Calculated properties

* surface reaction SiBr$_2$I(a) → SiBrI(a) + Br(a) on the Si termination of HfSi(210) (unit cell axes b < c < a): harmonic transition-state theory on rev-vdW-DF2 (remark: this method missed its lab check on barriers) log10(k$_f$/s⁻¹) at 200 °C 11.8, log10(k$_f$/s⁻¹) at 300 °C 12.0, log10(k$_f$/s⁻¹) at 400 °C 12.1, log10 of the reverse reaction rate per site in s⁻¹ at unit coverages and 300 °C 7.8
* the reaction CH3Cl* → CH3* + Cl* on Rh(111): harmonic transition-state theory on rev-vdW-DF2 (remark: this method missed its lab check on barriers) log10(k$_f$/s⁻¹) at 200 °C 5.3, log10(k$_f$/s⁻¹) at 300 °C 6.7, log10(k$_f$/s⁻¹) at 400 °C 7.7, log10 of the reverse reaction rate per site in s⁻¹ at unit coverages and 300 °C -3.9, log10 of the reactive sticking coefficient at 300 °C -3.5
* surface reaction Al(N(CH$_3$)$_2$)(CH$_3$)$_2$(ads) → Al(CH$_3$)$_2$(ads) + N(CH$_3$)$_2$(ads) on Al$_3$Sc(111), Al/Sc-terminated: harmonic transition-state theory on RPBE//rev-vdW-DF2 log10(k$_f$/s⁻¹) at 200 °C 6.1, log10(k$_f$/s⁻¹) at 300 °C 7.3, log10(k$_f$/s⁻¹) at 400 °C 8.2, log10 of the reverse reaction rate per site in s⁻¹ at unit coverages and 300 °C 6.9, log10 of the reactive sticking coefficient at 300 °C -9.0
* the reaction SiFCH3* → CH3* + SiF* on Si-terminated tetragonal WSi2(112): harmonic transition-state theory on r2SCAN+rVV10//rev-vdW-DF2 (remark: the same calculation in rev-vdW-DF2 missed its lab check on barriers) log10(k$_f$/s⁻¹) at 200 °C -0.2, log10(k$_f$/s⁻¹) at 300 °C 2.0, log10(k$_f$/s⁻¹) at 400 °C 3.6